Within r2SCAN+rVV10, Al3AsO6 (space group R3) is found to have a density of 4.01 g/cc, an energy relative to the most stable decomposition products of 71 meV per atom and a cohesive energy of 5.92 eV/atom.

Within r2SCAN+U, cubic BaFeO3 (space group Pm-3m) is found to have a density of 6.44 g/cc, an energy relative to the most stable decomposition products of 46 meV per atom and a density of states at the Fermi level of 0.17 per eV per atom. In experiments on BaFeO3 (perovskite type), the density is 6.303 g/cm³ (X-ray cell volume).

Within r2SCAN+U+rVV10, FeGa2O4 (space group I41/amd) is found to have a density of 5.86 g/cc and an energy relative to the most stable decomposition products of -25 meV per atom.

Within r2SCAN+U, Rb2NiPdF6 (space group I4/mmm) is found to have a density of 4.85 g/cc.

Within DFT (r2SCAN), CsRbFe4O8 (space group R3) is found to have a density of 4.25 g/cc, a cohesive energy of 4.64 eV/atom and a density of states at the Fermi level of 0.18 per eV per atom.

Within optB86b-vdW, SnP4F2 (space group Pm) is found to have a density of 3.51 g/cc and an energy relative to the most stable decomposition products of 78 meV per atom.

CsBa2Cr2F11 (space group I4/mmm) was studied in DFT (r2SCAN), where its density equals 4.35 g/cc and its cohesive energy equals 4.92 eV/atom.

NiAlSi (space group P4/nmm) (no spin) was studied in DFT (r2SCAN), where its density equals 4.56 g/cc, its cohesive energy equals 4.78 eV/atom and its density of states at the Fermi level equals 0.306 per eV per atom.

Within r2SCAN+rVV10, Hg3Mn2Se5 (space group I-4m2) is found to have a density of 6.77 g/cc and a cohesive energy of 2.76 eV/atom.

Within DFT (r2SCAN), AuHg8 (space group R-3m) is found to have a density of 13.23 g/cc, a cohesive energy of 0.77 eV/atom and a density of states at the Fermi level of 0.275 per eV per atom.

Within r2SCAN+U, Cd3Mn2O5 (space group R-3m) is found to have a density of 7.16 g/cc, an energy relative to the most stable decomposition products of 17 meV per atom and a density of states at the Fermi level of 0.02 per eV per atom.

NaSnP (space group P63mc) was studied in r2SCAN+rVV10, where its density equals 3.80 g/cc, its energy relative to the most stable decomposition products equals -40 meV per atom and its cohesive energy equals 3.11 eV/atom.